Q: What does BLYP give for Al3Cu2Ir (P-3m1, #164)?
A: The computed VBM–CBM gap is 0.0 eV.